amorphous SiO2 with 4.1 OH per nm², H2 adsorbed on a full inhibitor layer of 2,2,6,6-tetramethyl-3,5-heptanedione (enol) (bound by Hthd + OH* → C11H19O2* + H2O; 1.4 per nm²), 1.45 nm² cell, gas at 10 Pa
functional: transition-state theory on optB88-vdW//r2SCAN+rVV10
remark: r2SCAN+rVV10 missed its lab check on layers' densities and losses; one patch of a glass that a learned potential made; the reference surface relaxed to a lower form; the slab has a lower form
base-10 logarithm of the equilibrium fractional coverage of the intact adsorbate at 250 °C, without reactions: -8.3